Calculated properties

RPBE//rev-vdW-DF2 run on the reaction SiH3CH3* → CH3* + SiH3* on Co/Si-terminated CoSi(100) precovered with 1.9 (EtCp) per nm², 1.56 nm² cell finished: reverse activation barrier from the separately adsorbed products = 1.03 eV, energy of the transition state relative to the gas-phase reactant = 0.73 eV